First-principles data

According to BLYP, monoclinic ScY2N2 (Cm, #8) (remark: doubtful: it includes the strain energy of another functional's geometry) has an energy of mixing from Sc3N2 and Y3N2 in the P-3m1 structure of 49.55 meV/atom.